According to r2SCAN, a neutral Zr antisite on the Ti site (Zr(Ti)) in Ti3ZrN (No. 221) (40-atom supercell, elemental reference states) has a formation energy of 0.19 eV.